DFT results

- H2O2-induced Si–Ge bond oxidation in aqueous medium for a cluster mimicking SiGe beneath a native oxide film (Si(OSiH3)(GeH3)2-GeH3), stepwise oxidative pathway, 1 M etchant, 3 added explicit waters: LC-ωPBE-D3(BJ)/SMD//B3LYP-D4 (remark: this method missed its lab check; ωB97M-V's barriers for Ge and SiGe are far above those from measured etch rates) Gibbs energy of activation at 25 °C taken as the largest increase from the reactants or any preceding minimum 121.9 kJ/mol, lg(k/s⁻¹) per bond from Eyring theory at 25 °C and c(etchant) = 1 mol/L -8.6
- Si–Si bond cleavage by water in the Si cluster model SiH(SiH3)2-SiH3 in the aqueous phase, neat H₂O, direct path not via an adduct, 3 added explicit H₂O: ωB97M-V/C-PCM//B3LYP-D4 (remark: this method missed its lab check) Gibbs energy of activation at 25 °C taken as the largest increase from the reactants or any preceding minimum 154.7 kJ/mol, log10 of the Eyring rate constant per bond (s⁻¹) in pure water at 25 °C -14.3
- the aqueous cleavage of the Si-C bond of Si(OH)3-C≡CH (a cluster model of a low-k film, as made or after a plasma) by HF, 3 further explicit waters, etchant at 1 mol/L, associative path: ωB97M-V/SMD//B3LYP-D4 (remark: this method missed its lab check) Gibbs energy of activation at 25 °C taken as the largest increase from the reactants or any preceding minimum 80.7 kJ/mol, lg(k/s⁻¹) per bond from Eyring theory at 25 °C and c(etchant) = 1 mol/L -1.3, log10 of the bimolecular Eyring rate constant per bond (L mol⁻¹ s⁻¹, 25 °C, dilute limit) -1.3
- the aqueous cleavage of the Si-O bond of Si(OSiH3)3-OSiH3 (a cluster model of SiO2) by HF with H3O⁺, 3 further explicit waters, etchant at 1 mol/L, its parts already together, associative path: ωB97M-V/C-PCM//B3LYP-D4 (remark: this method missed its lab check) Gibbs energy of activation at 25 °C taken as the largest increase from the reactants or any preceding minimum 94.3 kJ/mol, lg(k/s⁻¹) per bond from Eyring theory at 25 °C and c(preassociated etchant) = 1 mol/L -3.7
- breaking of the silicon-silicon bond in Si(OH)3-SiH3 (a molecular model of silicon) by the H2F3⁻ ion in water, associative attack at 1 molar etchant, with 3 more water molecules included explicitly: ωB97M-V/SMD//B3LYP-D4 (remark: this method missed its lab check) Gibbs energy of activation at 25 °C taken as the largest increase from the reactants or any preceding minimum 50.9 kJ/mol, lg(k/s⁻¹) per bond from Eyring theory at 25 °C and c(etchant) = 1 mol/L 3.9, log10 of the bimolecular Eyring rate constant per bond (L mol⁻¹ s⁻¹, 25 °C, dilute limit) 3.9
- the aqueous cleavage of the Si-N bond of Si(NHSiH3)(NH2)2-NH2 (a cluster model of silicon nitride) by HF2⁻, 3 further explicit waters, etchant at 1 mol/L, an alternative to the lowest path found, associative path: LC-ωPBE-D3(BJ)/SMD//B3LYP-D4 (remark: this method missed its lab check; ωB97M-V's Si-N barriers are far below those from measured etch rates) Gibbs energy of activation at 25 °C taken as the largest increase from the reactants or any preceding minimum 35.0 kJ/mol
- neutral Si–N hydrolysis of Si(NH2)2F-NH2 (Si3N4 cluster model) in water, associative mechanism in pure water, 3 extra explicit H2O, alternative to the lowest-energy path found: LC-ωPBE-D3(BJ)/SMD//B3LYP-D4 (remark: this method missed its lab check; ωB97M-V's Si-N barriers are far below those from measured etch rates) Gibbs energy of activation at 25 °C taken as the largest increase from the reactants or any preceding minimum 63.4 kJ/mol
- aqueous oxidation of the Si-Si bond of SiH2(OH)-SiH2PH2 (a cluster model of phosphorus-doped silicon) by peracetic acid, stepwise oxidative pathway, 1 M etchant, 3 added explicit waters: r2SCAN-D4/SMD//B3LYP-D4 (remark: this method missed its lab check) Gibbs energy of activation at 25 °C taken as the largest increase from the reactants or any preceding minimum 60.3 kJ/mol, lg(k/s⁻¹) per bond from Eyring theory at 25 °C and c(etchant) = 1 mol/L 2.2
- breaking of the Si–N bond by an aqueous OH⁻ ion in a Si(OSiH3)2(OH)-NHSiH3 cluster representing silicon oxynitride, associative attack at 1 molar etchant, with 3 more water molecules included explicitly: ωB97M-V/C-PCM//B3LYP-D4 (remark: this method missed its lab check; ωB97M-V's Si-N barriers are far below those from measured etch rates) Gibbs energy of activation at 25 °C taken as the largest increase from the reactants or any preceding minimum 43.6 kJ/mol, lg(k/s⁻¹) per bond from Eyring theory at 25 °C and c(etchant) = 1 mol/L 5.2
- aqueous oxidation of the Si-H bond of Si(SiH3)(NH2)(OH)-H (a cluster model of silicon with nitrogen) by HO2⁻, pathway other than the lowest located, oxidation via two or more elementary steps, 3 additional waters treated explicitly, 1 molar etchant: ωB97M-V/SMD//B3LYP-D4 (remark: this method missed its lab check; rough, as a constrained structure stands in for a saddle; probably too high, as this functional overestimates saddles with a long O-O bond) Gibbs energy of activation at 25 °C taken as the largest increase from the reactants or any preceding minimum 67.6 kJ/mol
- Si–Si bond oxidation in SiH2(OH)-SiH2F (Si cluster model) by aqueous HO2⁻, stepwise oxidative pathway, 1 M etchant, 3 added explicit waters: PBE0-D3(BJ)/SMD//B3LYP-D4 (remark: this method missed its lab check) Gibbs energy of activation at 25 °C taken as the largest increase from the reactants or any preceding minimum 21.3 kJ/mol, lg(k/s⁻¹) per bond from Eyring theory at 25 °C and c(etchant) = 1 mol/L 9.1
- OH⁻ attack on cluster-modeled low-k organosilicate (Si(CH3)(OH)2-OSiH3) in water with Si-O bond rupture, associative attack at 1 molar etchant, with 3 more water molecules included explicitly: PBE0-D3(BJ)/SMD//B3LYP-D4 (remark: this method missed its lab check) Gibbs energy of activation at 25 °C taken as the largest increase from the reactants or any preceding minimum 69.9 kJ/mol, lg(k/s⁻¹) per bond from Eyring theory at 25 °C and c(etchant) = 1 mol/L 0.6
- wet-chemical oxidation of the silicon–germanium bond in Si(GeH3)(OH)2–GeH3 (SiGe cluster model) by aqueous peracetic acid, stepwise oxidative pathway, 1 M etchant, 3 added explicit waters: r2SCAN-D4/SMD//B3LYP-D4 (remark: this method missed its lab check; ωB97M-V's barriers for Ge and SiGe are far above those from measured etch rates) Gibbs energy of activation at 25 °C taken as the largest increase from the reactants or any preceding minimum 55.9 kJ/mol, lg(k/s⁻¹) per bond from Eyring theory at 25 °C and c(etchant) = 1 mol/L 3.0
- Si-O bond breaking by F⁻(aq) in SiO2 modeled as a Si(OH)3-OSi(OH)3 cluster, associative attack at 1 molar etchant, with 6 more water molecules included explicitly: PBE0-D3(BJ)/SMD//B3LYP-D4 (remark: this method missed its lab check) Gibbs energy of activation at 25 °C taken as the largest increase from the reactants or any preceding minimum 65.7 kJ/mol, lg(k/s⁻¹) per bond from Eyring theory at 25 °C and c(etchant) = 1 mol/L 1.3
- the aqueous cleavage of the Sn-N bond of Sn(OH)3-NHSn(OH)3 (a cluster model of the oxidised surface of a nitride of Sn) by H2O2 (keeping its O-O bond), 3 further explicit waters, etchant at 1 mol/L, a path on which the metal first binds the new group: LC-ωPBE-D3(BJ)/SMD//B3LYP-D4 (remark: this method missed its lab check; a lower path may exist; the metal has fewer neighbors than in many solids, so may react far more easily than its film; the metal may hold too few waters; ωB97M-V's barriers on metals are below measured ones; forms with a further bridge, which can be much lower, were left out) Gibbs energy of activation at 25 °C taken as the largest increase from the reactants or any preceding minimum 108.2 kJ/mol, lg(k/s⁻¹) per bond from Eyring theory at 25 °C and c(etchant) = 1 mol/L -6.2
- breaking of the Si-O bond in a cluster model of SiO2, Si(OSiH3)(OH)2-OSiH3, on reaction with HF in the aqueous phase, associative attack at 1 molar etchant, with 2 more water molecules included explicitly: PBE0-D3(BJ)/SMD//B3LYP-D4 (remark: this method missed its lab check) Gibbs energy of activation at 25 °C taken as the largest increase from the reactants or any preceding minimum 67.5 kJ/mol, lg(k/s⁻¹) per bond from Eyring theory at 25 °C and c(etchant) = 1 mol/L 1.0
- OH⁻ attack on Ge(OH)3-H in water leading to Ge–H cleavage, associative attack at 1 molar etchant, with 3 more water molecules included explicitly: r2SCAN-D4/SMD//B3LYP-D4 (remark: this method missed its lab check; ωB97M-V's barriers for Ge and SiGe are far above those from measured etch rates) Gibbs energy of activation at 25 °C taken as the largest increase from the reactants or any preceding minimum 80.6 kJ/mol, lg(k/s⁻¹) per bond from Eyring theory at 25 °C and c(etchant) = 1 mol/L -1.3
- breaking of the Ta-O bond in a cluster model of Ta2O5, TaO(OH)2-OTaO(OH)2, on reaction with HF in the aqueous phase, 3 additional explicit water molecules, 1 M etchant, pathway in which the metal first binds the incoming group: PBE0-D3(BJ)/SMD//B3LYP-D4 (remark: this method missed its lab check; the metal has fewer neighbors than in many solids, so may react far more easily than its film; the metal may hold too few waters; ωB97M-V's barriers on metals are below measured ones; forms with a further bridge, which can be much lower, were left out) Gibbs energy of activation at 25 °C taken as the largest increase from the reactants or any preceding minimum 82.4 kJ/mol, lg(k/s⁻¹) per bond from Eyring theory at 25 °C and c(etchant) = 1 mol/L -1.6
- Si–Cl scission by aqueous OH⁻ in Si(OSiH3)(OH)2-Cl (cluster model for residual chlorine in SiO2), 3 extra explicit H2O, [etchant] = 1 M, direct route, no adduct: DLPNO-CCSD(T)/CBS//B3LYP-D4 plus ωB97M-V/SMD solvation (remark: this method missed its lab check) Gibbs energy of activation at 25 °C taken as the largest increase from the reactants or any preceding minimum 51.9 kJ/mol, lg(k/s⁻¹) per bond from Eyring theory at 25 °C and c(etchant) = 1 mol/L 3.7
- aqueous cleavage of the Al-N bond of Al(OH)2(H2O)-NHAl(OH)2(H2O) (a cluster model of AlN) by H2O2 (keeping its O-O bond), 3 additional explicit water molecules, 1 M etchant, pathway in which the metal first binds the incoming group: r2SCAN-D4/SMD//B3LYP-D4 (remark: this method missed its lab check; the metal has fewer neighbors than in many solids, so may react far more easily than its film; the metal may hold too few waters; ωB97M-V's barriers on metals are below measured ones; forms with a further bridge, which can be much lower, were left out) Gibbs energy of activation at 25 °C taken as the largest increase from the reactants or any preceding minimum 58.1 kJ/mol, lg(k/s⁻¹) per bond from Eyring theory at 25 °C and c(etchant) = 1 mol/L 2.6
- the aqueous oxidation of the Si-Si bond of Si(SiH3)2(OH)-SiH3 (a cluster model of silicon) by HO2⁻, 2 further explicit waters, etchant at 1 mol/L, multistep oxidation: LC-ωPBE-D3(BJ)/SMD//B3LYP-D4 (remark: this method missed its lab check) Gibbs energy of activation at 25 °C taken as the largest increase from the reactants or any preceding minimum 43.3 kJ/mol, lg(k/s⁻¹) per bond from Eyring theory at 25 °C and c(etchant) = 1 mol/L 5.2
- the aqueous cleavage of the W-O bond of WO2(OH)-OWO2OH (a cluster model of WO3) by acetic acid, 3 further explicit waters, etchant at 1 mol/L, a path on which the metal first binds the new group: ωB97M-V/SMD//B3LYP-D4 (remark: this method missed its lab check; rough, as its top isn't a saddle; the metal has fewer neighbors than in many solids, so may react far more easily than its film; the metal may hold too few waters; ωB97M-V's barriers on metals are below measured ones; forms with a further bridge, which can be much lower, were left out) Gibbs energy of activation at 25 °C taken as the largest increase from the reactants or any preceding minimum 53.0 kJ/mol, lg(k/s⁻¹) per bond from Eyring theory at 25 °C and c(etchant) = 1 mol/L 3.5
- aqueous oxidation of the Si-Si bond of SiH2(OH)-SiH2CH3 (a cluster model of carbon-doped silicon) by H2O2, 3 extra explicit H2O, [etchant] = 1 M, one-step oxidation, not the lowest path found: DLPNO-CCSD(T)/CBS//B3LYP-D4 plus ωB97M-V/SMD solvation (remark: this method missed its lab check) Gibbs energy of activation at 25 °C taken as the largest increase from the reactants or any preceding minimum 118.0 kJ/mol
- the aqueous cleavage of the Si-H bond of SiH(SiH3)2-H (a cluster model of silicon) by F⁻, 2 further explicit waters, etchant at 1 mol/L, associative path: r2SCAN-D4/SMD//B3LYP-D4 (remark: this method missed its lab check) Gibbs energy of activation at 25 °C taken as the largest increase from the reactants or any preceding minimum 97.3 kJ/mol, lg(k/s⁻¹) per bond from Eyring theory at 25 °C and c(etchant) = 1 mol/L -4.3